Simulation summary

Calculations on Mg₃ZnFe₄P₁₆O₄₈ (space group No. 3) with r2SCAN+U yield a density of 3.13 g/cm³ and an energy above competing phases of 0 meV/atom.
With DFT (r2SCAN), we obtain for Co3InSn2 (space group P6/mmm) a formation energy of 0.0 eV/atom.
Calculations on a (101)-oriented surface of aeschynite-type CaNb₂O₆ with DFT (r2SCAN) yield a surface energy of 1.0 J/m2.
Calculations on the copper indium gallium telluride Cu₂InGaTe₄ (space group No. 82) with derived from HSE06, and from the study of doping limits (r2SCAN+rVV10, against HSE06's band edges) yield a span between the two doping limits of 0.97 eV.
Calculations on a (100)-oriented surface of Fe-Ni compound Fe₄Ni₅ (space group No. 123) with DFT (r2SCAN) yield a work function of 4.3 eV.
Calculations on GdCuO3 (space group R-3c) with a learned potential, harmonic, on a structure that the potential relaxed and DFT didn't yield a lowest optical phonon at Γ (negative if imaginary) by a learned potential of 44 cm⁻¹, a highest phonon at Γ without the LO shift by a learned potential of 641 cm⁻¹, a lowest phonon among the waves that double the cell (negative if imaginary) by a learned potential of 42 cm⁻¹, a most imaginary phonon (negative, or 0 if there is none) by a learned potential of 0 cm⁻¹, a top of the phonon spectrum by a learned potential of 641 cm⁻¹ and a mean phonon frequency by a learned potential of 310 cm⁻¹.
Calculations on the Ti-Ta-Os compound TiTaOs₂ (space group No. 225) with r2SCAN+rVV10 yield a formation energy of -0.6 eV/atom.
With DFT (r2SCAN), we obtain for a (010)-oriented surface of barium strontium tantalum oxide BaSr₇Ta₁₆O₄₈ (space group No. 8) a surface energy of 1.1 J/m2.
Calculations on Ag₂HgSnTe₃S (space group No. 8) with the study of doping limits (r2SCAN+rVV10, against HSE06's band edges) yield a n-type doping limit below the conduction-band bottom of 0.08 eV and a p-type doping limit above the valence-band top of 0.14 eV.
With r2SCAN+rVV10, we obtain for the copper zinc tin sulfide Cu₂ZnSnS₄ (space group No. 121) a shear modulus of 31 GPa and a Young's modulus of 83 GPa.
With hybrid DFT (HSE06), we obtain for the cesium bismuth selenide Cs₂Bi₄Se₇ (space group No. 11) a computed least direct gap of 1.25 eV.
With r2SCAN+D4, we obtain for Pt₃VC₃₂S₁₆F₄₈ (space group No. 2) (remark: the magnetic order is undecided) a largest atomic moment of 1.23 μB and a magnetisation of 0.01 T.
With HSE06+D3, we obtain for HgCdTeS (space group No. 160) a volume of 29 Å³/atom.
Calculations on a (112̄0)-oriented surface of Ta-W compound Ta₂W₅ (space group No. 166) with DFT (LDA) yield a surface energy of 3.5 J/m2.
Calculations on a (0001)-oriented surface of magnesium zinc nitride MgZn₂N₂ (space group No. 164) with r2SCAN+rVV10 yield a semilocal ionisation energy of 3.77 eV and a semilocal electron affinity of 2.92 eV.
With DFT (r2SCAN), we obtain for the La-Ir-Hg compound La₅Ir₂Hg₂ (space group No. 64) a formation energy of -0.7 eV/atom.
Calculations on a (150)-oriented surface of Y-Pd compound YPd (space group No. 63) with DFT (r2SCAN) yield a surface energy of 1.3 J/m2.
With DFT (r2SCAN), we obtain for Sc₄CN (space group No. 10) a net magnetic moment of 0.0 μB/atom.
Calculations on La2AlGe (space group Amm2) with DFT (r2SCAN) yield a shear modulus of 37 GPa and a Young's modulus of 92 GPa.
Calculations on cubic PbTiO3 (space group Pm-3m) with hybrid DFT (HSE06) yield a computed band gap of 2.7 eV.
Calculations on Ti53PdC27N27 (space group P1) with DFT (r2SCAN) yield a net magnetic moment of 0.0 μB/atom.
With hybrid DFT (HSE06), we obtain for Ag2MgSiSe4 (space group Pc) a computed least direct gap of 2.40 eV.
With DFT (r2SCAN), we obtain for the (100) surface of NaBa4Al2B8O18Br3 (space group P42nm) a surface energy of 0.8 J/m2.
With HSEsol, we obtain for cubic AlP a net magnetic moment of 0.0 μB/atom.